Q: What does r²SCAN+rVV10 on r²SCAN geometries give for the recoil ejection of Hf from the surface of hydroxylated m-HfO2 (-111) bearing 2.3 on-top OH/nm² and 2.3 bridge-bonded OH/nm² (T = 0 K, cell area A = 1.31 nm², outward recoil ⊥ surface, Hf bound to 6 substrate O atoms, height −2.28 Å relative to the topmost atom) (remark: not checked against measurements)?
A: The frozen-atom removal energy (to take neutral Hf far away with every atom frozen) is 24.93 eV.